At the ωB97X-D3(BJ) level, the gas-phase reaction C6H5NH2 + SiCl(OSiH3)3 → HCl + Si(OSiH3)3(NHC6H5) (second reactant: a molecular model of a chloride; surface modeled: silica) shows a singlet TS entropy with respect to the isolated reactants (step 1 of 2, 298 K, 1 bar) of -241.1 J/(mol K) and a ΔZPVE (TS minus isolated reactants, singlet PES, step 1 of 2) of 13.1 kJ/mol.

At the binary-encounter-Bethe (BEB) theory on Hartree-Fock orbitals with an ωB97M-V threshold level, gaseous HfBr(NMe2)2 (name: bromobis(dimethylamido)hafnium) (remark: not checked against measurements; Hartree-Fock's electronic state may differ from DFT's) shows a 50 eV total electron ionisation (EI) cross-section of 22.7 Å², a 70 eV total electron ionisation (EI) cross-section of 23.8 Å², a 100 eV total electron ionisation (EI) cross-section of 22.9 Å², a 200 eV total electron ionisation (EI) cross-section of 18.0 Å², a 500 eV total electron ionisation (EI) cross-section of 10.5 Å² and a 1000 eV total electron ionisation (EI) cross-section of 6.33 Å².

At the r²SCAN+rVV10 level, the reaction MoCl5 → MoCl4* + Cl* at a full inhibitor layer of butanethiol (bound by BuSH → C4H9S* + ½ H2; 5.9 per nm²) on clean Mo(110) (supercell area of 1.54 nm²) (remark: not checked against measurements; the inhibitors move aside, over an unknown barrier; the top may be a constrained point on the way into the layer) shows a transition-state energy relative to the separated reactants of -0.13 eV.

According to r²SCAN+rVV10, an atomic O adsorbate on dimer-reconstructed Ge(100)-(2×1) carrying one Cl per dimer atom (areal density of adsorbates: 0.78 nm⁻²) (remark: a bond of the surface opens) has a closest bonding distance of adsorbate O to surface Ge of 1.78 Å.

According to PBE0-D3(BJ)/SMD//B3LYP-D4 with no outer waters, the aqueous conversion of [AsO2(HO2)2]⁻ (distorted tetrahedral, singlet, ligand bound by 2 O, protonated at O ×2) to [AsO(HO2)2(OH)2]⁻ (trigonal bipyramidal, singlet, ligand bound by 2 O, protonated at O ×2) (balanced by liquid water; ligand, in any protonation state: peroxide) (remark: not checked against measurements) has a standard Gibbs energy change at 25 °C of 10.0 kJ/mol.

At the ωB97X-D3(BJ) level, gaseous Al(NEtMe2) (name: (ethyldimethylamine)aluminium) shows a net Hirshfeld charge on the Al atom of -0.21 e, a Hirshfeld charge on the ethyldimethylamine ligand of 0.21 e, a Hirshfeld atomic spin population of aluminum of 0.84 and a Hirshfeld spin population on the ethyldimethylamine ligand of 0.15.

At the r²SCAN ΔSCF level, an In atom (with a share of the trapped electrons; neighbours O at 2.13, 2.16, 2.22 and 2.28 Å; nearest metal In at 2.94 Å; 2.8 Å from the defect) at interstitial H (charge -1; as a hydroxyl; nearest metals Zn at 2.3 Å, In at 2.5 Å, In at 2.8 Å, Zn at 2.8 Å and Ga at 3.1 Å) in In-Ga-Zn oxide (amorphous, 1:1:2 metal atomic ratio) (remark: not checked against measurements; a learned potential made the glass; it may ionize in a larger cell; metals trap two of the electrons, and in HSE06 such forms are almost never as stable as charge +1; includes a lasting rearrangement of the glass; without the cell's charged background, about 0.2 eV higher per unit of positive charge) shows a core-electron binding energy shift ΔCEBE of In 3d from the In mean in the defect-free film of -0.73 eV.

According to PBE0-D3(BJ)//ωB97X-D3(BJ), the gas-phase protolysis HfF4 + HCl → HfClF3 + HF (remark: the same calculation in ωB97M-V missed its lab check on activation energies; the saddle lies below the separated products) has an activation enthalpy ΔH‡ at 298 K for the singlet pathway from isolated reactants of 3.8 kJ/mol.

According to r²SCAN+rVV10, SiH2Cl2 on clean monoclinic ZrO2(-111) (molecular adsorption, coverage 0.75 nm⁻²) (remark: at best metastable, as a reacted form is lower in r2SCAN+rVV10) has an adsorbate charge state from Bader charge analysis (net charge, electron gain negative) of 0.11 e and an adsorption-induced vacuum level shift of 0.55 eV.

According to LAK + Landauer transport, interstitially dissolved carbon at the asymmetric 86° boundary between (8 -9 1 5) and (4 -3 -1 -15) facing planes in hcp ruthenium (rank 62 among 84 sites, lowest MLIP energy first, solute density 0.97 nm⁻²) (remark: the same calculation in r2SCAN missed its lab check on pure metals' clean boundaries) has a RA_doped − RA_clean of 0.029 fΩ m², a resistance–area product (RA) of 0.851 fΩ m², an average reflection probability R for electrons incident from the (8 -9 1 5) grain of 55.4 %, an average reflection probability R for electrons incident from the (4 -3 -1 -15) grain of 61.2 % and a Landauer–Büttiker conductance per unit area of 0.6855 ×10¹⁵ S/m².

According to r²SCAN+rVV10, tin-doped HfO2 in the polar Pca2_1 phase, Sn on 6.25% of cation sites ((111) thin film under +2% epitaxial strain, equal biaxial, one Hf30Sn2O64 SQS supercell, single-domain, Cartesian 1 along the longest lattice vector of the polar cell, 3 along +P with fluorite as the zero of polarization) (remark: not checked against measurements) has a clamped-film piezoelectric coefficient d33,f along the film normal of -1.82 pm/V.

At the ωB97M-V//ωB97X-D3(BJ) level, gaseous HNEt2 (name: diethylamine) shows a vertical ionization energy of 8.69 eV and an adiabatic ionization potential of 7.95 eV.

At the r²SCAN-D4//ωB97X-D3(BJ) level, F⁺ fragment ion production via e⁻ + WF5 → WF4 + F⁺ + 2e⁻ in the gas phase (remark: not checked against measurements) shows a thermochemical onset at 0 K of 22.40 eV.

According to r²SCAN-D4//ωB97X-D3(BJ), electron ionization of gaseous AsF with loss of a neutral fluorine atom to leave As⁺ + 2e⁻ (remark: not checked against measurements; an atom's spin-orbit lowering may be too small) has a thermochemical onset at 0 K of 14.26 eV.

According to transition-state theory on HSE06-D3(BJ)//r²SCAN+rVV10, the reaction Ru(tmm)(CO)3 → Ru(tmm)(CO)2* + CO (Ru(tmm)(CO)3 = tricarbonyl(trimethylenemethane)ruthenium) at a full inhibitor layer of aniline (bound by aniline + OH* → C6H6N* + H2O; 4.2 per nm²) on Cu2O(100) with 5.6×10¹⁴ cm⁻² bridging OH (copper native oxide model) (at a gas pressure of 10 Pa, in a 1.43 nm² simulation cell) (remark: not checked against measurements; from a constrained structure, not a true saddle; the final products' energy is unknown; with estimated vibrations) has a base-10 logarithm of the per-site net rate in s⁻¹ at 150 °C, assuming no competing reactions of -50.0, a base-10 logarithm of the per-site net rate in s⁻¹ at 250 °C, assuming no competing reactions of -40.7 and a base-10 logarithm of the per-site net rate in s⁻¹ at 350 °C, assuming no competing reactions of -34.4.

At the ωB97M-V//ωB97X-D3(BJ) level, the gas-phase dissociation Ru(EtCp)Et⁺ → RuEt⁺ (rearranged) + EtCp (remark: not checked against measurements) shows a ΔE of dissociation at 0 K of 4.40 eV.